Calculated properties

Cl atom loss from gaseous IrCl(PF3)2 to form Ir(PF3)2 | ωB97M-V//ωB97X-D3(BJ) (remark: not checked against measurements) | bond dissociation energy at 0 K: 4.43 eV
gas-phase dissociation TiCpF2 → TiF2 + Cp | B2GP-PLYP-D3(BJ)//ωB97X-D3(BJ) (remark: not checked against measurements) | bond dissociation energy at 0 K: 4.21 eV
gas-phase dissociation MoCl3(NCMe)2 → MoCl3(NCMe) + MeCN, NCMe: acetonitrile | B2GP-PLYP-D3(BJ)//ωB97X-D3(BJ) (remark: not checked against measurements) | bond dissociation energy at 0 K: 1.14 eV
gas-phase dissociation Zr(OiPr) → Zr + OiPr | r2SCAN-D4//ωB97X-D3(BJ) (remark: not checked against measurements; an atom's spin-orbit lowering may be too small) | bond dissociation energy at 0 K: 4.80 eV
H atom loss from gaseous InH3(OH2) to form InH2(OH2) | CCSD(T)//ωB97X-D3(BJ) (remark: not checked against measurements) | bond dissociation energy at 0 K: 3.12 eV
gas-phase dissociation Ni(OH)(acac) → Ni(acac) + OH, acac: acetylacetonato | ωB97M-V//ωB97X-D3(BJ) (remark: not checked against measurements) | bond dissociation energy at 0 K: 3.54 eV
CoI(CO)2 + CO dissociation channel of the isolated CoI(CO)3 molecule | r2SCAN-D4//ωB97X-D3(BJ) (remark: not checked against measurements; a ground state's spin is unsure) | bond dissociation energy at 0 K: 1.29 eV
reaction LaF(g) → La(g) + F(g) | PBE0-D3(BJ)//ωB97X-D3(BJ) (remark: not checked against measurements; includes a large, rough spin-orbit shift; an atom's spin-orbit lowering may be too small) | bond dissociation energy at 0 K: 6.51 eV
I atom loss from gaseous BHI to form BH | r2SCAN-D4//ωB97X-D3(BJ) (remark: not checked against measurements) | bond dissociation energy at 0 K: 3.37 eV
gas-phase dissociation PH2(iPr) → PH2 + iPr | ωB97M-V//ωB97X-D3(BJ) (remark: not checked against measurements) | bond dissociation energy at 0 K: 2.84 eV
the gas-phase dissociation BMe2(OEt) → BMe(OEt) + CH3 | B2GP-PLYP-D3(BJ)//ωB97X-D3(BJ) (remark: not checked against measurements) | bond dissociation energy at 0 K: 4.26 eV
the gas-phase dissociation SnFBr2 → SnFBr + Br | CCSD(T)//ωB97X-D3(BJ) (remark: not checked against measurements) | bond dissociation energy at 0 K: 1.21 eV